Formula & System & Functional & Remark & log10 of net reaction events per site per second at 150 °C, disregarding competing reactions & log10 of net reaction events per site per second at 250 °C, disregarding competing reactions & log10 of net reaction events per site per second at 350 °C, disregarding competing reactions \\
\hline
amorphous SiO$_2$ with 4.1 OH/nm² & reaction O-[C5H13O2Si]* + Ru(EtCp)2 → O-Ru(EtCp)* + [C5H13O2Si]EtCp (Ru(EtCp)2 = bis(ethylcyclopentadienyl)ruthenium) at a full inhibitor layer of trimethoxy(propyl)silane (bound by Si(nPr)(OMe)3 + H* → SiC5H13O2* + CH4O; 2.8 per nm²), less one molecule per cell,, 10 Pa gas pressure, 1.45 nm² cell & transition-state theory on rev-vdW-DF2//r²SCAN+rVV10 & not checked against measurements; from a constrained structure, not a true saddle; one patch of a glass that a learned potential made; the final products' energy is unknown; the slab has a lower form; with estimated vibrations & -56.8 & -46.6 & -39.6 \\